{"formula": "Ba2V5O9", "sg": "P4/mmm, tetragonal", "case": "without spin polarization", "xc": "r2SCAN meta-GGA", "formation energy [eV/atom]": -2.70}
{"formula": "NaV2O5", "sg": "Pmmn", "xc": "r2SCAN+U", "formation energy [eV/atom]": -2.42}
{"formula": "Ca7CrZr4O16", "sg": "Cm, monoclinic", "xc": "r2SCAN meta-GGA", "formation energy [eV/atom]": -3.38}
{"formula": "Sc11VW12O48", "sg": "P2/m, monoclinic", "xc": "r2SCAN+U", "formation energy [eV/atom]": -2.87}